Computed values

Within r2SCAN meta-GGA, Ge₅Si₁₀C (No. 156) ((0001) in-plane biaxial strain of -1%) is found to have a density of states within about 0.4 eV of the Fermi energy of 0.056 states/eV per atom, an E_strained − E_unstrained of 2.929 meV atom⁻¹ and a half-trace of the in-plane stress tensor (compression negative) of -2.366 GPa. V₈CrMo₃ (No. 12) (+1.5% biaxial (100) strain at constant perpendicular cell length) was studied in SCAN+rVV10, where its density of states within about 0.4 eV of the Fermi energy equals 1.187 states/eV per atom. Within r2SCAN meta-GGA, TaV2Mo3 (I4/mmm) is found to have a density of states within about 0.4 eV of the Fermi energy of 0.800 states/eV per atom. HfV6P4 (P-6m2) (on the lattice of HfCr6P4) was studied in DFT (PBEsol), where its density of states within about 0.4 eV of the Fermi energy equals 0.783 states/eV per atom, its VRH shear modulus G equals 96.13 GPa, its isotropic Young's modulus in the Voigt–Reuss–Hill (VRH) scheme equals 260.3 GPa, its elastic tensor component C11 equals 421.4 GPa, its elastic tensor component C12 equals 273.1 GPa and its elastic tensor component C13 equals 227.7 GPa. MnIn12 (Im-3) (at 3 GPa) was studied in DFT (PBEsol), where its density of states within about 0.4 eV of the Fermi energy equals 0.503 states/eV per atom, its spin polarisation near the Fermi level equals -17.66 % and its largest local spin magnetic moment μ_spin equals 3.242 μ_B. Within vdW-DF3-opt2, FeWP2 (P-6m2) (remark: doubtful: the average over energy may be far from the value at the Fermi level itself, and can even change the other way) is found to have a density of states within about 0.4 eV of the Fermi energy of 0.606 states/eV per atom. Within r2SCAN meta-GGA, BaLuP₂O₈ (No. 164) is found to have a density of states within about 0.4 eV of the Fermi energy of 0.784 states/eV per atom. Within r2SCAN meta-GGA, Ge₁₀Sn₃SiC₂ (No. 8) (uniaxially strained by +1.2% along [010]) is found to have a density of states within about 0.4 eV of the Fermi energy of 0.135 states/eV per atom, an E_strained − E_unstrained of 0.994 meV atom⁻¹ and a uniaxial stress (tension positive) of 1.344 GPa. Pd5Ag2Cu2Sn3 (Imm2) (+1.2% uniaxial strain along [001]) was studied in DFT (PBEsol), where its density of states within about 0.4 eV of the Fermi energy equals 0.379 states/eV per atom, its E_strained − E_unstrained equals 0.318 meV atom⁻¹ and its uniaxial stress (tension positive) equals 0.690 GPa. MnFe₂SiGe (No. 51) was studied in HSEsol, where its density of states within about 0.4 eV of the Fermi energy equals 0.377 states/eV per atom, its spin polarisation near the Fermi level equals -34.62 % and its largest local spin magnetic moment μ_spin equals 3.751 μ_B. Within DFT (PBEsol), V3CoN2 (P63/mmc) is found to have a density of states within about 0.4 eV of the Fermi energy of 0.871 states/eV per atom, a spin polarisation near the Fermi level of -5.59 % and a largest local spin magnetic moment μ_spin of 0.879 μ_B. Within MS0, Sc₄PAsBi₂ (No. 74) (C2/m configuration, 62% heteroatomic pairs) is found to have a density of states within about 0.4 eV of the Fermi energy of 0.195 states/eV per atom. Within optPBE-vdW, Zr₂Ti₂W₃N₇ (No. 160) is found to have a density of states within about 0.4 eV of the Fermi energy of 0.463 states/eV per atom. FeZn₆ (No. 225) (spin polarization neglected) was studied in AM05, where its density of states within about 0.4 eV of the Fermi energy equals 0.452 states/eV per atom. Within BEEF-vdW, Rh₂Co (No. 12) is found to have a density of states within about 0.4 eV of the Fermi energy of 1.441 states/eV per atom, a spin polarisation near the Fermi level of -1.48 % and a largest local spin magnetic moment μ_spin of 1.927 μ_B. Within DFT (PBEsol), Ag₃GeS₄ (No. 31) (+2% [001] uniaxial strain, lateral dimensions fixed) is found to have a density of states within about 0.4 eV of the Fermi energy of 0.564 states/eV per atom, an E_strained − E_unstrained of 2.903 meV atom⁻¹ and a uniaxial stress (tension positive) of 2.233 GPa. Within r2SCAN meta-GGA, Ti₃Ni₄Ge₂Si₂ (No. 71) is found to have a density of states within about 0.4 eV of the Fermi energy of 0.509 states/eV per atom. Within HSE06 hybrid DFT, Nb₃Mo₁₃ (No. 38) (pressurized to 10 GPa) is found to have a density of states within about 0.4 eV of the Fermi energy of 0.428 states/eV per atom. Within r2SCAN meta-GGA, Sc8B2N2Se3S (C2/m) is found to have a density of states within about 0.4 eV of the Fermi energy of 0.184 states/eV per atom. Within BLYP, Cu5Ni7 (P3m1) is found to have a density of states within about 0.4 eV of the Fermi energy of 1.083 states/eV per atom, a spin polarisation near the Fermi level of -45.33 % and a largest local spin magnetic moment μ_spin of 0.654 μ_B. NbCo₆Ti₅ (No. 65) was studied in DFT (PBEsol) (remark: doubtful: the average over energy may be far from the value at the Fermi level itself, and can even change the other way), where its density of states within about 0.4 eV of the Fermi energy equals 1.159 states/eV per atom. MnNi12Ag3 (P4/mmm) was studied in DFT (PBEsol), where its density of states within about 0.4 eV of the Fermi energy equals 1.434 states/eV per atom, its spin polarisation near the Fermi level equals -36.13 %, its VRH shear modulus G equals 83.11 GPa, its isotropic Young's modulus in the Voigt–Reuss–Hill (VRH) scheme equals 218.0 GPa, its elastic tensor component C11 equals 255.1 GPa and its elastic tensor component C12 equals 162.7 GPa. Ba₃CaTa₄Ir₄ (No. 107) (+2.4% [100] uniaxial strain, lateral dimensions fixed) was studied in r2SCAN meta-GGA, where its density of states within about 0.4 eV of the Fermi energy equals 0.802 states/eV per atom, its E_strained − E_unstrained equals 6.395 meV atom⁻¹ and its uniaxial stress (tension positive) equals 3.347 GPa. Within r2SCAN+D4, LiO₂ (No. 205) is found to have a density of states within about 0.4 eV of the Fermi energy of 1.210 states/eV per atom.